DFT results

Crystal & Symmetry & System & Functional & Remark & Result \\
\hline
intermetallic Sc₄NiCu₃ & P4/mmm & V_{Sc}× defect (8-fold site), 32-atom supercell, elemental reference states & r2SCAN & - & formation energy E_f 2.63 eV \\
strontium zirconium aluminum oxide (Sr₂ZrAlO₆) & Fm-3m & V_{O}× defect, 30 atoms per supercell & r2SCAN & - & mean outward NN displacement Δr around the defect 0.165 Å; max. displacement of host atoms 0.436 Å \\
intermetallic Ta₅VCrGa & Pmm2 & - & MACE-MPA-0 (machine-learned potential) & - & transverse sound velocity vt of the polycrystalline aggregate 2.086 km/s; Debye temperature from elastic constants 274.0 K \\
KAu3Sn3 & Pmmn & (100) surface, 4.7 Å film & HSE06 & doubtful: the gap is so narrow that the bands may be crossed or inverted & calculated E_gap 0.12 eV \\
intermetallic Mg₂ScNi₉ & R-3m & - & r2SCAN & - & average DOS within approximately ±0.4 eV of the Fermi level 0.865 states/eV per atom; spin polarisation near the Fermi level -42.21 %; maximum local spin moment 0.449 μB \\
HfTiSi & P-62m & (10-10) surface, 18.0 Å film & r²SCAN+SOC & - & E_surf 2.55 J m⁻² \\
lanthanum rhodium germanide (LaRhGe) & I4₁md & (110) slab, 12.2 Å thick film & PBEsol & - & vacuum work function 3.49 eV \\
Al₂Ga₃NP₄(010) & Cm & 7.5 Å thick film & HSE06 & - & E_surf 0.81 J m⁻² \\
Nb3B2 & P4/mbm & Cd substituting for Nb (12-fold site), 1 in 18 & SevenNet-0 (machine-learned potential) & - & substitution energy E_sub 1.62 eV \\
intermetallic Ti₂Ni₃ & Cmcm & - & r2SCAN & - & average DOS within approximately ±0.2 eV of the Fermi level 0.660 states/eV per atom \\
intermetallic IrRh(110) & Pmmn & 8.8 Å thick film & HSE06 & - & average DOS within approximately ±0.2 eV of the Fermi level 0.890 states/eV per atom \\
titanium tin oxide (TiSn₃O₈) & Immm & - & r2SCAN & - & hole effective mass (harmonic mean over directions) 1.552 mₑ; ΔE_mix vs. P42/mnm SnO₂ and P42/mnm TiO₂ 23.81 meV atom⁻¹ \\
HfMo2N3 & P6322 & (10-10) surface, 4.3 Å film & HSE06 & doubtful: it includes the strain energy of another functional's geometry & E_surf 2.61 J m⁻² \\
intermetallic Au₂In & I4/mmm & Cu_{Au} defect, sublattice concentration 1/18 & PBEsol & - & substitution energy E_sub 0.35 eV \\
intermetallic Y₂Au₂In & P4/mbm & Yᵢ× defect, 30 atoms per supercell & HSE06 & - & average DOS within approximately ±0.4 eV of the Fermi level 0.426 states/eV per atom \\
FrHPo & Amm2 & S_{Po} defect, sublattice concentration 1/12 & r2SCAN & - & substitution energy E_sub 0.26 eV \\